Simulation summary

[rVV10] TaW3SSe7 (Pm), neutral Se interstitial, 24-atom cell (remark: doubtful: the cells may differ in a second way, such as a distortion that only some of them made, so their differences needn't come from the stated change): DOS within ~0.4 eV of EF = 0.275 states/eV per atom